Rb2PdBr4Cl2(101) surface in I4/mmm, 11.8 Å slab by rev-vdW-DF2 -> calculated lowest direct bandgap 0.909 eV
V2Pd3 in I4/mmm, (110) surface, 5.7 Å film by r2SCAN+D3(BJ)-ATM -> N(E) within ~0.2 eV of EF 1.107 states/eV per atom
ZrTiPd2Cu2In2 in P-4m2, substitutional germanium impurity at the indium site (14-fold site), 1 out of 8 by r2SCAN meta-GGA -> N(E) within ~0.4 eV of EF 0.391 states/eV per atom
ScRuPb2O6 in P21/c, neutral scandium-site vacancy, 40 atoms per supercell by HSEsol (remark: not the ground state) -> net spin magnetization integrated over the cell 9.002 Bohr magnetons, largest single-site spin moment (m_max) 1.528 Bohr magnetons
In2Ga3PAs4 in Cm, neutral indium-site vacancy, 30-atom simulation cell, with respect to the elemental phases by DFT-LDA (remark: doubtful: it includes the strain energy of another functional's geometry) -> defect formation energy 3.44 eV
NaRhS2 in P-3m1 by HSE06 hybrid DFT (remark: doubtful: it includes the strain energy of another functional's geometry) -> ΔEf -0.98 eV/atom
Zn3Mo2O9 in P21/m, substitutional arsenic impurity at the oxygen site (site 7 of 7), 1 out of 18 by N12-SX -> calculated width of the largest electronic gap close to EF 1.559 eV, calculated ε(lowest unoccupied) − ε(highest occupied) 1.559 eV, net spin magnetization integrated over the cell 1 Bohr magnetons, largest single-site spin moment (m_max) 0.358 Bohr magnetons
Pd3In in Pm-3m, substitutional platinum impurity at the indium site, 25% Pt substitution by GGA-PBEsol -> N(E) within ~0.4 eV of EF 0.898 states/eV per atom